First-principles data

At the r²SCAN level, an O atom (bonded to 1 Ga and 2 Zn; 2.56 Å from the defect) at an O vacancy (charge +2; the missing O was bonded to 1 Ga and 2 Zn; nearest metals Zn at 2.2 Å, Ga at 2.3 Å, Zn at 2.5 Å, Zn at 3.1 Å and Ga at 3.7 Å) in low-density a-InGaZnO4 (ρ = 5.53 g/cm³) (remark: such values missed their lab check; a learned potential made the glass) shows a C_Q(¹⁷O) of 4.56 MHz and an EFG asymmetry parameter η of 0.80.
According to rev-vdW-DF2//r²SCAN+rVV10, the reaction Ta(NtBu)(NMe2)3 → C10H26N4Ta* + H* (by C-H scission; Ta(NtBu)(NMe2)3 = (tert-butylimido)tris(dimethylamido)tantalum) on clean Ru(0001) (1.01 nm² of surface per supercell) (remark: not checked against measurements) has a reaction energy from the separated reactants to the adsorbed products of -3.80 eV.
According to RPBE ΔSCF on r²SCAN+rVV10 geometries, a Si atom (bonded to 2 H and 2 N, and to 2 Ru of the surface) of intact adsorbed SiH2(NMe2)2 on clean (110) surface of RuAl (surface concentration Γ = 1.00 nm⁻²) (remark: not checked against measurements; at best metastable, as a reacted form is lower) has a core-level Si 2p3/2 binding-energy shift (relative to Si bonded to 2 H and 2 N in gaseous SiH2(NMe2)2, after adding the adsorbate-free surface's work function) of -1.66 eV.
At the RPBE//rev-vdW-DF2 level, the reaction Mo(acac)* + O* → Mo* + CH3C(O)2CHC(CH3)O* on Mo(110) (acac: acetylacetonate) (remark: only an estimate, as no saddle converged) shows a ΔE‡ from the separately adsorbed reactants of 1.46 eV.
According to ωB97M-V//r²SCAN+rVV10, the reaction [C2H3O2]* + RuCpEt(CO)2 → [C2H3O2]Ru(C5H5)Et(CO)* + CO (RuCpEt(CO)2 = dicarbonyl(cyclopentadienyl)(ethyl)ruthenium) at a full inhibitor layer of acetic acid (bound by AcOH + OH* → C2H3O2* + H2O; 0.7 per nm²) on methylated amorphous SiO2 (a model of SiOCH), with 2.8 Si-CH3 and 1.4 OH per nm² (1.45 nm² cell) (remark: not checked against measurements; one patch of a glass that a learned potential made; the slab may have a lower form) has a reaction energy from the separated reactants to the adsorbed products of 1.01 eV and an energy of the separated products relative to the separated reactants of 1.24 eV.
At the LDA level, a 5-layer stack of WSe2 in AbA BcB CbC BcB AbA stacking (sites lettered from the bottom, anions in capitals) (remark: not checked against measurements; the LDA lacks long-range dispersion) shows a binding energy per pair of adjacent layers of 12.94 meV/Å^2.
According to rev-vdW-DF2, the band of the wag of H bonded to two Si (one mode per cell) at the reacting site after the step Si2H5* → SiH* + SiH4(g) (at two bonded surface atoms (Si-Si2H5 and Si-H)) on otherwise hydrogen-terminated Si(110) surface (computational cell 1.3 nm² in area) (remark: not checked against measurements; the product may have lower forms) has an IR intensity per cell with the field normal to the surface of 0.1 km/mol.
According to transition-state theory on HSE06-D3(BJ)//r²SCAN+rVV10, the etch step (*N)2SiF2 + H2O(g) → (*N)SiF2(OH) + *NH (H2O breaking the Si-N back bond; once the site has reacted with 1 HF) on amorphous Si3N4 with 4.3 F and 4.3 NH per nm² (starting geometry around one Si atom: Si-F bonds of 1.58 and 1.58 Å, Si-N bonds of 1.73 and 1.74 Å, in a cell of 1.16 nm²) (remark: r2SCAN+rVV10 missed its lab check on barriers; its edge-sharing tetrahedra may be unusually reactive; one patch of a glass that a learned potential made; one site of one small amorphous model; the surface is metastable, as it has a lower form) has a log10 of the reaction rate per free site (s⁻¹) from the gas at 1 Torr and 25 °C of -14.8, a log10 of the reaction rate per free site (s⁻¹) from the gas at 1 Torr and 250 °C of -7.6, a log10 of the reaction rate per free site (s⁻¹) from the gas at 1 Torr and 600 °C of -3.6, a log10 of the unimolecular rate constant in s⁻¹ at 25 °C, adsorbed state to transition state of -12.4, a log10 of the unimolecular rate constant in s⁻¹ at 250 °C, adsorbed state to transition state of -2.2 and a log10 of the unimolecular rate constant in s⁻¹ at 600 °C, adsorbed state to transition state of 3.2.
According to r²SCAN+rVV10, individual Zn atom on a free-standing 1H-WS2 monolayer in which O occupies one S site of the upper S plane (adsorbed from above) has a QB(Zn) of 0.15 e, a μ_Zn (Hirshfeld) of 0.00 μB, a N↑ − N↓ of 0 μB and a shortest Zn-O distance of 2.49 Å.
At the BEEF-vdW on rev-vdW-DF2 geometries level, an ordered monolayer of the sulfonic acid C12H26O3S (R-SO3H → RSO3* + H*, R = dodecyl, H* on a surface anion) on bare monoclinic HfO2(001) (2.53 molecules per nm², 2 per cell) (remark: this kind of calculation missed its lab check; such changes were mostly too negative; includes a rearrangement of the surface) shows a coating-induced vacuum level shift without band bending of -1.26 eV.
At the HSE06 (partly with r²SCAN force constants) + T-matrix and Boltzmann transport level, the H_i defect in cubic BP (1E20 defects/cc, defect charge -1, free-carrier scattering off) (remark: the same calculation in r2SCAN missed its lab check on dopants that give free carriers; from a small supercell, whose images affect the defect strongly) shows a lattice thermal conductivity reduction at 300 K of 39 % and an additional thermal resistivity at 300 K of 1.2 m K/kW.
According to r²SCAN-D4//PBE0-D3(BJ), the gas-phase reaction Mo(NtBu)2(StBu)2 + SiH4 → Mo(NtBu)2H(StBu) + SiH3(StBu) (remark: not checked against measurements) has a ΔH^‡ at 298 K for one step, referenced to isolated reactants of 88.2 kJ mol⁻¹.
At the r²SCAN level, a free-standing 1.84 nm thick (110) film of Al2Cu (space group #140) (17 atomic layers, Al termination on both faces, as-cut d12 = 1.35 Å to the subsurface Al layer, ordered O overlayer on the top face, coverage 4.9 atoms nm⁻²) (remark: this method missed its lab check on elements' work functions) shows an average work function of the top and bottom surfaces of 4.41 eV.